- ordered CoPTe0.625Se0.375 [P1]: TPSSh calculated band gap 1.0 eV
- ordered ZnGeP0.5As1.5 [P1], +1% uniaxial strain along [100]: PBEsol volume per atom 22 Å3/atom
- YbNaSe2 [P6_3/mmc]: PBEsol (remark: 4f levels left out) directionally averaged hole effective mass (harmonic mean) 0.412 m0
- LaHg2NaP2 [P-3m1]: HSE06 D(E) averaged from about 0.2 eV below to about 0.2 eV above E_F 0.255 states/eV per atom
- ordered ZnGa0.5Al0.5 [C2/m], +2.4% biaxial strain in the (001) plane: r²SCAN (remark: doubtful: the k-mesh, or the interpolation on it, may be too coarse) D(E) averaged from about 0.2 eV below to about 0.2 eV above E_F 0.292 states/eV per atom, average band velocity magnitude at E_F 13.96 10⁵ m/s
- ZnS [P3m1], +2% biaxial strain in the (10-10) plane, other dimensions held: r²SCAN directionally averaged hole effective mass (harmonic mean) 0.470 m0, strain energy per atom 8.209 meV/atom, average in-plane normal stress (+ tensile, − compressive) 3.453 GPa; vs measured: unstrained ZnS (phase not stated): hole mass 0.58 m_e
- AlRuCo7Ta3 [P3m1]: PET-OMat-S (machine-learned potential) bulk modulus B 219 GPa
- PtIr5 [P4/mmm]: GAM lowest zone-center optical phonon frequency (negative if imaginary) 78.84 cm^-1
- Kr [Fm-3m], at 1.5 GPa: r²SCAN+D3(BJ) volume per atom 37 Å3/atom
- BiAsO4 [I4_1/amd]: PBEsol refractive index n (λ = 193 nm) 2.124, imaginary refractive index (193 nm) 1.050, direction-averaged n(0) 2.219, n_e − n_o 0.133; vs measured: BiAsO4 (tetrarooseveltite, scheelite type, I41/a): refractive index 2.2 (at 589 nm, mean index)
- LaHfNbO6 [P312]: PBEsol lowest zone-center optical phonon frequency (negative if imaginary) 65.82 cm^-1, average high-frequency dielectric constant 4.693, direction-averaged n(0) 2.166, n_e − n_o -0.194
- SiP2O6F2 [P-3], +0.75% biaxial strain in the (0001) plane: HSE06+D3 (remark: doubtful) directionally averaged hole effective mass (harmonic mean) 2.530 m0
- CuOI [Pna2_1]: HSE06+D3(BJ) (remark: doubtful: the gap is so narrow that the bands may be inverted) CBM effective mass 1.24 m0
- IrK2Cl2Br4 [I4/mmm]: MS-PBEl (remark: doubtful: it includes the strain energy of another functional's geometry) enthalpy of formation -1.0 eV per atom
- SnZnAsP [I2_12_12_1], +2.4% uniaxial strain along [100]: OFR2 CBM effective mass 0.04 m0
- thortveitite-type V2Zn2O7, -4.5% biaxial strain in the (001) plane: HSEsol calculated minimum vertical band gap 3.881 eV